Simulation summary

Crystal  Symmetry  System  Theory  Result  expt.
AsGa6P5  Pmm2  -  DFT (r2SCAN)  lattice parameter a 3.880 Å; lattice parameter b 11.65 Å; lattice parameter c 5.482 Å; ρ 4.345 g/cm³; mean nearest-neighbour distance 2.367 Å  -
PbSi5Sn2  P-42m  uniaxial strain ∥ [001]: -0.75%  DFT (r2SCAN)  lattice parameter a 5.930 Å; lattice parameter c 5.846 Å; ρ 4.725 g/cm³; mean nearest-neighbour distance 2.484 Å; shortest Sn–neighbor distance in the first coordination shell 2.593 Å; maximum first-shell bond length around tin 2.593 Å  -
RbBrCl2  R-3m  -  DFT (PBEsol)  lattice parameter a 5.954 Å; lattice parameter c 11.59 Å; ρ 3.307 g/cm³; mean nearest-neighbour distance 2.643 Å  -
stannite copper zinc germanium sulfide  I-42m  -  DFT (r2SCAN)  lattice parameter a 5.281 Å; lattice parameter c 10.62 Å; ρ 4.409 g/cm³; mean nearest-neighbour distance 2.274 Å  a = 5.342 Å (reported as stannite, Cu/Zn disorder likely, X-ray diffraction), density = 4.354 g/cm³ (stannite, 300 K, X-ray)